DFT results

clean Cu(111) surface, inhibitor layer of 1,2,4-triazole (bound by triazole → C2H2N3* + ½ H2), A = 1.48 nm² per cell
functional: r2SCAN+rVV10
remark: this method missed its lab check on layers' densities and losses
differential adsorption reaction energy per molecule, 0 → 0.7 molecules/nm² (negative = exothermic): -0.91 eV
differential adsorption reaction energy per molecule, 0.7 → 1.3 molecules/nm² (negative = exothermic): -1.00 eV
differential adsorption reaction energy per molecule, 1.3 → 2 molecules/nm² (negative = exothermic): -1.01 eV
differential adsorption reaction energy per molecule, 2 → 2.7 molecules/nm² (negative = exothermic): -1.00 eV
differential adsorption reaction energy per molecule, 2.7 → 3.4 molecules/nm² (negative = exothermic): -0.95 eV
differential adsorption reaction energy per molecule, 3.4 → 4 molecules/nm² (negative = exothermic): -1.01 eV

methylated amorphous SiO2 with 2.8 Si-CH3/nm² and 1.4 OH/nm² (model of SiOCH), inhibitor layer of 1,2,4-triazole (bound by triazole + OH* → C2H2N3* + H2O), A = 1.45 nm² per cell
functional: HSE06-D3(BJ)//r2SCAN+rVV10
remark: r2SCAN+rVV10 missed its lab check on layers' densities and losses; another form might fill its gaps; one patch of a glass that a learned potential made; the slab may have a lower form; this layer may not form
differential adsorption reaction energy per molecule, 0 → 0.7 molecules/nm² (negative = exothermic): 0.29 eV
differential adsorption reaction energy per molecule, 0.7 → 1.4 molecules/nm² (negative = exothermic): 1.58 eV